First-principles data

| formula | symmetry | method | formation enthalpy [eV atom⁻¹] |
|---|---|---|---|
| Y2RuNiZn | Imm2 | MACE-MPA-0 (machine-learned potential) | -0.4 |
| Ag2AsNi3 | R-3m | r2SCAN | 0.0 |